Compound  Method  Remark  Result
Cu<sub>3</sub>Au(111)/Mo<sub>2</sub>B(101) (CuAl2 structure) interface  r²SCAN+rVV10  -  interfacial cleavage energy 3.50 J/m2; work of adhesion W<sub>ad</sub> (at most 2γ_metal) 3.26 J/m2; contact angle θ 0 deg; metal–substrate distance 1.79 Å
SrCaSn(100) [Pnma] deposited on ZnWO<sub>4</sub>(010) [P2/c]  r²SCAN+rVV10  -  work of separation (WoS) 1.07 J/m2; shortest nearest-neighbour distance across the interface 2.32 Å; interface dipole potential step ΔV -1.95 eV
LaYO<sub>3</sub>(100) [Pnma] deposited on Ba<sub>2</sub>ZnN<sub>2</sub>(001) [I4/mmm]  r²SCAN+rVV10  -  work of separation (WoS) 0.83 J/m2; shortest nearest-neighbour distance across the interface 2.46 Å; interface dipole potential step ΔV 1.94 eV
Ba<sub>3</sub>SiO<sub>5</sub>(110) [I4/mcm] deposited on BiNbO<sub>4</sub>(010) [Pnna]  r²SCAN+rVV10  -  work of separation (WoS) 1.54 J/m2; shortest nearest-neighbour distance across the interface 2.14 Å; interface dipole potential step ΔV -1.34 eV
Ta(110) [Im-3m] deposited on Li<sub>2</sub>ZrF<sub>6</sub>(10-10) [P-31m]  r²SCAN+rVV10  this method failed a lab check: work of separation  work of separation (WoS) 0.40 J/m2
Ti(10-11) [P6<sub>3</sub>/mmc] deposited on PbTiO<sub>3</sub>(100) [P4mm]  r²SCAN+rVV10  this method failed a lab check: work of separation  work of separation (WoS) 3.46 J/m2
Mo(110)/ScPO<sub>4</sub>(100) (zircon structure) interface  r²SCAN+rVV10  this method failed a lab check: a work of adhesion's change between two substrates  interfacial cleavage energy 1.07 J/m2; work of adhesion W<sub>ad</sub> (at most 2γ_metal) 1.07 J/m2; contact angle θ 133 deg
TiN(001)/ScPO<sub>4</sub>(100) (zircon structure) interface  r²SCAN+rVV10  this method failed a lab check: a work of adhesion's change between two substrates  interfacial cleavage energy 0.80 J/m2; work of adhesion W<sub>ad</sub> (at most 2γ_metal) 0.80 J/m2; contact angle θ 123 deg
P-3m1 NiTe2(0001) on Ibam SiS2(110)  r²SCAN+rVV10  this method failed a lab check: work of separation  work of separation (WoS) 0.17 J/m2
ZrTe(11-20) [P-6m2] deposited on Sn(101) [I4<sub>1</sub>/amd]  r²SCAN+rVV10  -  work of separation (WoS) 1.32 J/m2; shortest nearest-neighbour distance across the interface 2.87 Å; contact potential difference Φ(ZrTe) − Φ(Sn) -0.43 eV
SrN<sub>6</sub>(001) [Fddd] deposited on MgO(100) [Fm-3m]  r²SCAN+rVV10  -  work of separation (WoS) 0.42 J/m2; shortest nearest-neighbour distance across the interface 2.33 Å; interface dipole potential step ΔV 0.68 eV
CuAlTe<sub>2</sub>(001) [I-42d] deposited on ZnGa<sub>2</sub>O<sub>4</sub>(100) [Fd-3m]  r²SCAN+rVV10  -  work of separation (WoS) 2.17 J/m2; shortest nearest-neighbour distance across the interface 1.80 Å; interface dipole potential step ΔV 0.43 eV